Simulation summary

We ran HSE06 hybrid DFT on NbMoSi₂C₄ [P3m1] and found that its theoretical band gap is 0.00 eV.
When Ca4Ni4Si3Ge [R3] (+4.5% biaxial strain in the (0001) plane) is calculated with HSE06 hybrid DFT, the theoretical band gap is 0.00 eV.
We ran DFT (PBEsol) on the Ta-Co-Cu compound Ta₃Co₂Cu [P4/mmm] and found that its theoretical band gap is 0.00 eV.
We ran HSE06 hybrid DFT on a sheet of CdI2 and found that its theoretical band gap is 3.48 eV.